Simulation summary

Within r2SCAN+rVV10, SrEuI2F2 (P4mm) is found to have a magnitude of the Eu spin magnetic moment with spin-orbit coupling of 6.75 Bohr magnetons and a net spin magnetic moment including spin–orbit interaction of 6.98 μB per formula unit.
Within DFT-r2SCAN, UAs (Pm-3m) is found to have a magnitude of the U spin magnetic moment with spin-orbit coupling of 2.46 Bohr magnetons, a magnitude of the As spin magnetic moment with spin-orbit coupling of 0.19 Bohr magnetons and a net spin magnetic moment including spin–orbit interaction of 2.89 μB per formula unit.
In2UI4Cl2 (C2/m) was studied in r2SCAN+rVV10, where its magnitude of the U spin magnetic moment with spin-orbit coupling equals 1.77 Bohr magnetons and its net spin magnetic moment including spin–orbit interaction equals 1.91 μB per formula unit.
TiTaO4 (Cmmm) was studied in DFT-r2SCAN, where its magnitude of the Ti spin magnetic moment with spin-orbit coupling equals 0.48 Bohr magnetons and its net spin magnetic moment including spin–orbit interaction equals 0.80 μB per formula unit.
Bi2FeO6 (P42/mnm) was studied in r2SCAN+U, where its magnitude of the Fe spin magnetic moment with spin-orbit coupling equals 3.96 Bohr magnetons and its net spin magnetic moment including spin–orbit interaction equals 4.46 μB per formula unit.
Within DFT-r2SCAN, L10-ordered MnIr is found to have a magnitude of the Mn spin magnetic moment with spin-orbit coupling of 3.41 Bohr magnetons.
GdOI (P4/nmm) was studied in r2SCAN+rVV10, where its magnitude of the Gd spin magnetic moment with spin-orbit coupling equals 6.83 Bohr magnetons.
TlHgF6 (P-1) was studied in r2SCAN+rVV10, where its magnitude of the Hg spin magnetic moment with spin-orbit coupling equals 0.33 Bohr magnetons.
CrSnSe4 (C2/m) was studied in r2SCAN+rVV10, where its magnitude of the Cr spin magnetic moment with spin-orbit coupling equals 2.77 Bohr magnetons and its magnitude of the Se spin magnetic moment with spin-orbit coupling equals 0.13 Bohr magnetons.
MnSnS4 (P2/m) was studied in r2SCAN+rVV10, where its magnitude of the Mn spin magnetic moment with spin-orbit coupling equals 3.10 Bohr magnetons.
Within r2SCAN+rVV10, Cr2Se2IBr (Pmm2) is found to have a magnitude of the Cr spin magnetic moment with spin-orbit coupling of 2.92 Bohr magnetons, a magnitude of the Se spin magnetic moment with spin-orbit coupling of 0.15 Bohr magnetons and a net spin magnetic moment including spin–orbit interaction of 6.01 μB per formula unit.
CsRb3KHg (P21/m) was studied in DFT-r2SCAN, where its magnitude of the Hg spin magnetic moment with spin-orbit coupling equals 0.16 Bohr magnetons.
Within r2SCAN+rVV10, PtV2Se6 (C2/m) is found to have a magnitude of the V spin magnetic moment with spin-orbit coupling of 1.31 Bohr magnetons.
PtVTe4 (C2/m) was studied in r2SCAN+rVV10, where its magnitude of the V spin magnetic moment with spin-orbit coupling equals 1.87 Bohr magnetons and its net spin magnetic moment including spin–orbit interaction equals 1.78 μB per formula unit.
Within r2SCAN+rVV10, NpBr2F (R3m) is found to have a magnitude of the Np spin magnetic moment with spin-orbit coupling of 3.37 Bohr magnetons and a net spin magnetic moment including spin–orbit interaction of 3.88 μB per formula unit.
Within r2SCAN+rVV10, UHf2S6 (C2/m) is found to have a magnitude of the U spin magnetic moment with spin-orbit coupling of 1.70 Bohr magnetons and a net spin magnetic moment including spin–orbit interaction of 1.88 μB per formula unit.